First-principles data

We ran Meep, on r2SCAN on Zr6WRe2 intermetallic (Cmcm) (gap: HSE06, wavelength: 365, period: 100, width: 30, height: 150) and found that its wire-grid polarizer extinction ratio at 365 nm is 39.8 dB and its wire grid polarizer transmission (365 nm) is 64 %.
When CrZrV2O6 (chromium zirconium vanadium oxide) (R3) is calculated with r2SCAN meta-GGA, the density ρ is 5.29 g/cc and the cohesive energy Ec is 6.37 eV per atom.
We ran r2SCAN+U on HfV3O6 (P1) and found that its rigidity modulus is 90 GPa and its Young's modulus E is 235 GPa.
When Pd19Pt2Au6O30 (palladium platinum gold oxide) (C2/m) is calculated with r2SCAN meta-GGA, the formation energy per atom is -0.46 eV per atom.
We ran r2SCAN with the coupling to phonons on Mo2TcC (molybdenum technetium carbide) (R-3m) (spin-orbit: if heavy) and found that its linear specific heat coefficient γel (r2SCAN, incl. any SOC correction) is 15.63 mJ/(mol K²).
When YMgAlB6 (yttrium magnesium aluminum boride) (Pmma) is calculated with r2SCAN meta-GGA, the rigidity modulus is 154 GPa and the Young's modulus E is 359 GPa.
We ran r2SCAN+rVV10 on ordered ZnTe0.25Se0.75 (P-43m) and found that its density ρ is 5.46 g/cc, its energy above the convex hull of competing phases is 20 meV atom⁻¹ and its cohesive energy Ec is 2.90 eV per atom.
We ran HSE06 hybrid DFT on In1 S3 Sb1 (Pnma) and found that its computed Eg (direct) is 2.27 eV.
When Cd1 Cu2 S4 Si1 (P-42m) is calculated with HSE06 hybrid DFT, the net magnetization is 0.00 Bohr magnetons per atom.
When tetragonal ZrOS (P4/nmm) (gap: G0W0, wavelength: 193, thickness: 500) is calculated with r2SCAN with independent particles and G0W0's gap, at long wavelengths, the zero-frequency IPA refractive index n(0) is 2.90 and the zero-frequency birefringence at the independent-particle level is 0.045.
We ran Boltzmann equation in r2SCAN+rVV10 on K5InSe4 (potassium indium selenide) (Pmn2_1) and found that its wave-like tunneling fraction of the lattice thermal conductivity at 300 K from r2SCAN with van der Waals corrections is 24 %, its max/min LTC anisotropy at 300 K (DFT-r2SCAN + BTE) is 2.32, its lowest directional κL at 300 K (r2SCAN, phonon BTE) is 0.39 W/m·K, its mean relative phonon linewidth at 300 K (dispersion-corrected r2SCAN) is 4.3 % and its direction-averaged lattice contribution to the thermal conductivity at 300 K from Boltzmann transport theory at the r2SCAN level is 0.63 W/m·K.
We ran r2SCAN, from the optical spectrum on LuSe2 (P4/nmm) and found that its Drude plasma frequency is 5.68 eV.
When Bi2MgO6 (bismuth magnesium oxide) (P321) is calculated with r2SCAN meta-GGA, the net magnetization is 0.00 Bohr magnetons per atom.
When KCuThS3 (potassium copper thorium sulfide) (Cmcm) is calculated with r2SCAN+rVV10, the V/N is 24.4 Å^3/atom.
We ran r2SCAN meta-GGA on Y2ZnS (yttrium zinc sulfide) (Cmcm) and found that its spin polarization of the current (negative for minority spin) is 0.00 %, its lowest intraband plasma frequency over all polarization directions is 2.42 eV, its intraband plasma frequency maximised over crystal directions is 3.77 eV, its ρλ figure of merit is 19.7 10⁻¹⁶ Ω m², its minimum ρλ over the transport axes is 15.9 10⁻¹⁶ Ω m² and its ρ0λ along the worst transport axis is 30.2 10⁻¹⁶ Ω m².
When WO3 (tungsten oxide) (I4_1md) is calculated with r2SCAN+U, the ε_inf is 4.27, the min. optical phonon freq. is -29 cm^-1, the max. Gamma-point phonon frequency (incl. LO/TO splitting) is 1004 cm^-1, the maximum principal refractive index n_max is 2.10 and the largest principal Born effective charge of W is 12.29 e. Experiment gives WO3 (P21/c) an electronic permittivity of 5 (300 K).